## SnSi2Ge3 [Cmc21], (0 1 0) face, hydrogen-terminated film, 10.5 Å thick
HSE12s results
computed smallest direct gap: 0.572 eV

## WPt3 [Pmmn]
r2SCAN+SOC results
DOS within ~0.2 eV of E_F: 0.608 states/eV per atom

## VWTaC3 [P3m1], (11-20) face, 7.6 Å slab
SG4 results
remark: doubtful: it includes the strain energy of another functional's geometry
surface energy per unit area: 3.29 J/m2

## LaYAgAl [P4mm], (110) surface, 10.1 Å film
r²SCAN results
workfunction: 3.09 eV

## CsTiTe2 [C2/c], (0 0 1) face, 8.8 Å slab
r²SCAN results
magnetic moment: 0.25 μ_B/atom

## CoCu5Al4 [C2/m], neutral Cu vacancy (next to 6 Al and 4 Cu), 30-atom cell
WC results
DOS within ~0.4 eV of E_F: 0.532 states/eV per atom
degree of spin polarisation around E_F: -29.01 %
total spin moment per cell: 3.19 Bohr magnetons
maximum spin magnetic moment on a single atom: 1.008 Bohr magnetons

## Y3ScO6 [R-3]
MS0 results
computed max. energy gap near E_F: 5.266 eV
computed HOMO-LUMO energy gap ΔE_HL: 5.266 eV

## Mn2IrN [P-6m2], (11-20) face, 9.2 Å slab
r²SCAN results
remark: doubtful: the cells may be in different spin or electronic states, so their differences needn't come from the stated change
⟨d_NN⟩: 2.106 Å
film thickness (nucleus to nucleus): 8.178 Å
shortest interatomic distance: 1.934 Å

## Ti2MoGe2Si4 [C222], (0 0 1) face, 6.5 Å slab
HSEsol results
computed band-gap energy: 0.00 eV

## TiWNi2Si2 [P21/m], (0 1 0) face, 3.6 Å slab
r²SCAN results
DOS within ~0.2 eV of E_F: 0.822 states/eV per atom

## Zn3Al [P4/mmm], (110) surface, 9.8 Å film
r²SCAN results
⟨d_NN⟩: 2.726 Å
film thickness (nucleus to nucleus): 8.134 Å
shortest interatomic distance: 2.703 Å

## MgPb2SSe2 [P3m1], (11-20) face, 10.2 Å slab
LDA results
ionization potential: 5.06 eV

## TiTaNbRh [P4mm]
PET-OMat-S (machine-learned potential) results
remark: without LO-TO splitting
top zone-centre optical mode: 269 cm-1

## Na2Li2HfO4 [C2/m], neutral Na monovacancy (V_Na), 27 atoms per supercell, pure elements as reference
r²SCAN results
energy of formation: 4.13 eV

## La3Ru2Cu4 [C2/m], (1 1 0) face, 7.8 Å slab
HSE06 results
computed band-gap energy: 0.00 eV

## Co2Pt2NiAl [C2/m], (0 1 0) face, 3.7 Å slab
vdW-DF-cx results
remark: doubtful: it includes the strain energy of another functional's geometry
surface energy per unit area: 2.55 J/m2

## Sn3Ge5 [Pmm2]
rVV10 results
DOS within ~0.4 eV of E_F: 0.103 states/eV per atom

## ZrNi4Cu [F-43m], neutral Ni vacancy, 24-atom cell
r2SCAN+rVV10 results
DOS within ~0.4 eV of E_F: 0.724 states/eV per atom

## Zn3TeSe2 [I212121]
Stillinger-Weber (force field) results
transverse elastic wave velocity in the polycrystal: 2.052 km s⁻¹
Debye temperature from elastic constants: 240.7 K

## InAlAsSb [R3m]
HSE06 results
computed max. energy gap near E_F: 0.337 eV
computed HOMO-LUMO energy gap ΔE_HL: 0.337 eV

## GaAl2N2As [P3m1], neutral As monovacancy (V_As) (site 1 of 2), cell size N_atoms = 48
HISS results
DOS within ~0.4 eV of E_F: 0.097 states/eV per atom

## TiNb5C3 [R3], neutral Ti monovacancy (V_Ti), cell size N_atoms = 36
r²SCAN results
DOS within ~0.4 eV of E_F: 0.566 states/eV per atom

## MgBe2Te3 [Cc], (0 1 0) face, 18.9 Å slab
PBEsol results
computed band-gap energy: 1.89 eV

## MgCdSSe [Cm]
vdW-DF-cx results
remark: doubtful: it includes the strain energy of another functional's geometry
formation energy: -0.99 eV atom⁻¹

## V2Ru [P-3m1], (0001) face, 13.3 Å slab
HSE12s results
remark: doubtful: it includes the strain energy of another functional's geometry
surface energy per unit area: 2.98 J/m2

## Na2MoCl5F [Cm]
PBEsol results
formation energy: -1.51 eV atom⁻¹

## LiTl [Pm-3m], (110) surface, 12.1 Å film
HSE06 results
remark: doubtful
DOS within ~0.2 eV of E_F: 0.321 states/eV per atom

## AuBi, film, in (110) orientation,, film thickness ~10 Å
PBEsol results
DOS within ~0.2 eV of E_F: 0.622 states/eV per atom

## CsCdBr3 [P63/mmc], neutral Cd interstitial, 30-atom cell, from the pure elements
r2SCAN+D3(BJ) results
remark: doubtful: it includes the strain energy of another functional's geometry
energy of formation: 1.69 eV

## Sn2GeS2Se4 [C2/m], 2D form, 1L
HISS results
computed band-gap energy: 1.42 eV

## IrAsTe [Pca21]
HISS+SOC results
computed band-gap energy: 1.60 eV

## La2RhCo3As4 [P-4m2], Sc substituting for La, 12.5% Sc
PBEsol results
lattice constant a: 4.151 Å
c: 9.478 Å
mean dopant-site bond length (CN = 17): 3.124 Å
change in cell volume per atom: -1.274 %